Computed values

| crystal | system | functional | remark | initial-state In 1s binding-energy shift (relative to its element's mean in the defect-free film) [eV] | initial-state In 1s binding-energy shift (relative to the same atom without the defect) [eV] |
|---|---|---|---|---|---|
| low-density a-InGaZnO$_{4}$ model with ρ = 5.53 g·cm⁻³ | In atom (with a share of the trapped electrons; neighbours O at 2.17, 2.22, 2.23 and 2.27 Å; nearest metal Ga at 2.73 Å; 1.53 Å from the defect) at an O vacancy (charge 0; the missing O was bonded to 2 In and 1 Ga; nearest metals In at 1.5 Å, Ga at 1.7 Å, In at 2.5 Å, Zn at 3.2 Å and In at 3.5 Å) | DFT-r2SCAN | not checked against measurements; a learned potential made the glass; with the core hole its sign may differ | 0.23 | 0.48 |